Simulation summary

crystal & space group & case & theory & remark & result \\
\hline
hexagonal Co₅Cu & P-6m2, hexagonal & (11-20) facet, thickness t = 6.2 Å & GGA-PBEsol & - & surface energy 2.8 J/m2 \\
trigonal Ir₃RhAl₆ & P3m1, trigonal & neutral Al vacancy (site 5 of 6), 30-atom host supercell & optB88-vdW & - & density of states within about 0.4 eV of the Fermi level 0.483 states/eV per atom \\
orthorhombic ordered Sn₀.₁Ge₀.₂Si₀.₇ & Imm2, orthorhombic & neutral antisite Si on the Ge sublattice (next to 2 Si and 2 Sn), 50-atom simulation cell, with respect to the elemental phases & r²SCAN & - & formation energy 0.1 eV \\
rhombohedral BaPdGe₂ & R-3m, rhombohedral & neutral Pd vacancy, 52-atom host supercell & HISS & - & density of states within about 0.4 eV of the Fermi level 0.261 states/eV per atom \\
trigonal GaAl₂P₃ & P31m, trigonal & (10-10) facet, thickness t = 17.3 Å & PBEsol+D3 & - & calculated band gap 1.6 eV \\
ScTi2PtN & I4/mcm & neutral Sc vacancy, 30-atom cell, from the pure elements & HSE & doubtful: it includes the strain energy of another functional's geometry & formation energy 4.2 eV \\
antiperovskite Ni₃InN & - & Zn incorporated on the In sublattice, site fraction 1/8 & r²SCAN & - & substitution energy -0.1 eV \\
orthorhombic Pd₃Te₂ & Cmcm, orthorhombic & (100) facet, thickness t = 3.9 Å & BEEF-vdW & - & density of states within about 0.2 eV of the Fermi level 0.620 states/eV per atom \\